formula, space group, method, energy separation of the spin-split valence bands [meV], valence-band spin-splitting coefficient α [eV Å], magnitude of the conduction-band spin splitting [meV], conduction band spin splitting parameter αc [eV Å]
Ac3O4At, P4/mmm, r2SCAN + spin-orbit coupling, 0.00, 0.00, 0.00, 0.00